DFT results

compound; symmetry; system; theory; DMFT reflectance at 633 nm [%]; absorption coefficient at a wavelength of 633 nm from dynamical mean-field theory [per μm]; DMFT absorption onset (α = 5 μm⁻¹) in the insulating state [eV]; DMFT solar absorptance of an insulating film 200 nm thick [%]
inverse spinel NiMn2O4; P4122, #91; double counting: fixed, bands: r2scan, kelvin: 600, wavelength: 633; r2SCAN+DMFT at 600 K with no U on the anions and a fixed double counting; 25; 15.4; 0.8; 86
FeAuO2; R-3m; double counting: following, bands: pbesol, kelvin: 600, wavelength: 633; PBEsol+DMFT at 600 K with no U on the anions; 32; 3.7; 2.0; 42